DFT results

Cd2Al2Te5 (P-3m1) | r2SCAN+D3(BJ) | calculated minimum direct band gap 0.515 eV
AgC2N3 (Pnma), at 4 GPa | PBEsol | orientationally averaged effective hole mass (harmonic average) 1.645 m₀